With r2SCAN+U, we obtain for MgFeRhO4 [P4122] a formation energy per atom of -1.86 eV per atom.
With r2SCAN+rVV10, we obtain for triclinic Rb₂LiNp₃S₈ [P1, no. 1] a formation energy per atom of -1.64 eV per atom.
With r2SCAN+rVV10, we obtain for Na2InGaBr4 [P2/m] a formation energy per atom of -1.16 eV per atom.
Calculations on tetragonal NaBaUO₄ [I4mm, no. 107] with r2SCAN+U yield a formation energy per atom of -3.07 eV per atom.
With r²SCAN, we obtain for Rh12IrPt3 [P4/mmm] a formation energy per atom of -0.02 eV per atom.
With r2SCAN+rVV10, we obtain for orthorhombic SrCeAgSe₂S [Cmcm, no. 63] a formation energy per atom of -1.80 eV per atom.
With r2SCAN+rVV10, we obtain for triclinic C₁₈H₁₅Cl₂N₃O₂ [P1̄, no. 2] a formation energy per atom of -0.07 eV per atom.
Calculations on tetragonal MoCr₂Ga [P4₂/mmc, no. 131] with r²SCAN yield a formation energy per atom of 0.01 eV per atom.
With r²SCAN, we obtain for monoclinic Ca₄InAl [C2/c, no. 15] a formation energy per atom of -0.30 eV per atom.
With r2SCAN+rVV10, we obtain for triclinic C₂₀H₁₂Cl₂N₂ [P1̄, no. 2] a formation energy per atom of 0.02 eV per atom.
With r²SCAN, we obtain for Au6Zn8In [R-3] a formation energy per atom of -0.20 eV per atom.
With r²SCAN, we obtain for CuNi2S4 [Cmmm] a formation energy per atom of -0.41 eV per atom.